First-principles data

Task: estimate the DFT (r2SCAN) result for a Ga dangling bond (backed by three N) near the interface of Si3N4 on the polar faces of Al0.25Ga0.75N (0.6 Å into the Al0.25Ga0.75N from interface 1, the metal face, (0001), of Al0.25Ga0.75N against Si3N4, total charge 0, reaction: Ga-H + HF → Ga-F + H2) (remark: one path at one site in one model; the bonds that change differ from those named; the start was held apart, and is no minimum; not checked against measurements).
Answer: reaction energy -2.52 eV

Q: What does LAK on r2SCAN geometries give for a Zn atom (bonded to 5 O; 2.99 Å from the defect) at interstitial H (charge -1; as a hydroxyl; nearest metals Zn at 2.5 Å, In at 2.5 Å, Zn at 2.6 Å, Zn at 2.6 Å and In at 2.7 Å) in amorphous multicomponent oxide with In, Ga and Zn cations in a mole ratio of 1:1:4 (remark: such values missed their lab check; a learned potential made the glass; it may ionize in a larger cell; metals trap two of the electrons, and in HSE06 such forms are almost never as stable as charge +1; includes a lasting rearrangement of the glass; the sign means little, as η is near 1)?
A: The ⁶⁷Zn NQCC (C_Q) is 21.3 MHz.